Calculated properties

We ran DFT (LDA) on B4 Co1 Mg1 [Cmmm, orthorhombic] and found that its bulk modulus is 223 GPa. When BPH4 [P212121] is calculated with r2SCAN+rVV10, the bulk modulus is 9 GPa.